Computed values

niobium(III) oxide (R-3c) / PBEsol / density: 6.82 g/cm³ / states at Fermi level: 0.91 per eV per atom
Bi<sub>2</sub>MnCrO<sub>6</sub> (P1) / r²SCAN+U / density: 8.37 g/cm³
bismuth chloride (Pnma) / r²SCAN+rVV10 / density: 5.04 g/cm³ / cohesive energy: 2.84 eV/atom; vs measured: BiCl3 (Pna21): cohesive energy 2.465 eV per atom (298.15 K, enthalpy of atomisation at 298 K); BiCl3 (phase not stated): density 4.75 g/cm³ (298 K)
Na<sub>7</sub>CuF<sub>9</sub> (R3m) / r²SCAN / density: 3.11 g/cm³ / energy above competing phases: 31 meV/atom / cohesive energy: 3.88 eV/atom
Rb2AgTaS4 (Fddd) / r²SCAN+rVV10 / density: 4.21 g/cm³ / energy above competing phases: -26 meV/atom / cohesive energy: 4.39 eV/atom
vaterite calcium carbonate (Ama2 model) / r²SCAN / density: 2.71 g/cm³ / energy above competing phases: 46 meV/atom / cohesive energy: 6.03 eV/atom; vs measured: CaCO3 (R-3c): cohesive energy 2850 kJ/mol (standard enthalpy of atomisation); CaCO3 (calcite, R-3c): density 2.71 g/cm³ (at STP)
NaGdTiO<sub>4</sub> (Ama2) / r²SCAN+U / density: 4.57 g/cm³ / energy above competing phases: 121 meV/atom
CoInO<sub>3</sub> (P6<sub>3</sub>mc) / r²SCAN+U / density: 6.53 g/cm³ / energy above competing phases: 115 meV/atom
Ba<sub>2</sub>Fe<sub>6</sub>O<sub>11</sub> (R3) / r²SCAN+U / density: 4.68 g/cm³ / energy above competing phases: 66 meV/atom
GaTi<sub>2</sub>TaO<sub>8</sub> (Pmmm) / r²SCAN / density: 6.14 g/cm³ / energy above competing phases: 55 meV/atom / cohesive energy: 6.53 eV/atom
Cs2SnI6 (Fm-3m) / PBE / density: 4.36 g/cm³ / energy above competing phases: -12 meV/atom / cohesive energy: 2.31 eV/atom
Cs<sub>2</sub>HgSn (Cmcm) / r²SCAN+rVV10 / density: 5.44 g/cm³ / energy above competing phases: -19 meV/atom / cohesive energy: 1.80 eV/atom
Cu<sub>5</sub>Fe<sub>2</sub>Cr<sub>3</sub>O<sub>10</sub> (C2/m) / r²SCAN+U / density: 5.57 g/cm³ / energy above competing phases: 5 meV/atom
NaB<sub>5</sub>C (P4/nmm) / PBE / density: 2.19 g/cm³ / energy above competing phases: -67 meV/atom / cohesive energy: 5.89 eV/atom
CsNbCl6 (R-3) / PBE / density: 2.70 g/cm³ / energy above competing phases: 6 meV/atom / cohesive energy: 3.60 eV/atom
Sc<sub>3</sub>SbI<sub>6</sub> (P-6) / rev-vdW-DF2 / density: 4.39 g/cm³ / energy above competing phases: 61 meV/atom
YAuAl (P-6m2) / r²SCAN / density: 8.19 g/cm³ / cohesive energy: 4.56 eV/atom / states at Fermi level: 0.346 per eV per atom
rubidium hexafluoroplumbate (Fm-3m) / r²SCAN+rVV10 / density: 5.01 g/cm³ / energy above competing phases: 54 meV/atom / cohesive energy: 3.75 eV/atom
MnScO<sub>3</sub> (P2<sub>1</sub>/c) / PBE / density: 4.56 g/cm³ / energy above competing phases: 65 meV/atom / cohesive energy: 6.03 eV/atom; vs measured: MnScO3 (P63cm): density 4350 kg/m³
Eu<sub>7</sub>O<sub>7</sub>Br<sub>4</sub> (R3m) / PBE / density: 6.31 g/cm³ / energy above competing phases: 34 meV/atom / cohesive energy: 4.98 eV/atom / states at Fermi level: 2.34 per eV per atom
Ca<sub>2</sub>Mn<sub>2</sub>ScO<sub>7</sub> (P1) / r²SCAN+U / density: 4.39 g/cm³ / energy above competing phases: 55 meV/atom
Na<sub>5</sub>InS<sub>4</sub> (Pmmn) / r²SCAN / density: 2.32 g/cm³ / cohesive energy: 3.18 eV/atom
LiAlSi<sub>2</sub>O<sub>6</sub> (P2<sub>1</sub>2<sub>1</sub>2) / r²SCAN / density: 2.42 g/cm³ / energy above competing phases: 8 meV/atom / cohesive energy: 6.18 eV/atom; vs measured: LiAlSi2O6 (α-spodumene, C2/c): density 3.184 g/cm³
BeB<sub>2</sub>C<sub>2</sub> (Cc) / r²SCAN / density: 2.31 g/cm³ / cohesive energy: 6.42 eV/atom
ScRe<sub>3</sub>B<sub>4</sub> (P6<sub>3</sub>/m), NSP calculation / r²SCAN / density: 12.60 g/cm³ / cohesive energy: 6.89 eV/atom / states at Fermi level: 0.232 per eV per atom
lithium manganese oxide (Imma) / r²SCAN+U / density: 4.26 g/cm³; vs measured: LiMn2O4 (Fd-3m): density 4.32 g/cm³
C6H8S3 (C2) / r²SCAN+D4 / density: 1.43 g/cm³ / energy above competing phases: 153 meV/atom
Fe<sub>3</sub>Nb<sub>3</sub>SbTe<sub>3</sub> (R3m) / r²SCAN+rVV10 / density: 7.89 g/cm³ / energy above competing phases: 119 meV/atom / cohesive energy: 4.78 eV/atom
chromium carbodiimide (R-3c) / r²SCAN / density: 3.05 g/cm³ / energy above competing phases: 51 meV/atom / cohesive energy: 5.59 eV/atom
BaCu<sub>2</sub>Ge<sub>2</sub> (I4/mmm) / r²SCAN / density: 6.78 g/cm³ / energy above competing phases: 37 meV/atom / cohesive energy: 3.86 eV/atom / states at Fermi level: 0.37 per eV per atom
YbCrTeO6 (P-31c) / r²SCAN+U / density: 6.89 g/cm³ / energy above competing phases: -14 meV/atom
CoAlSi (P4mm) / r²SCAN / density: 4.72 g/cm³ / energy above competing phases: 94 meV/atom / cohesive energy: 4.67 eV/atom / states at Fermi level: 0.29 per eV per atom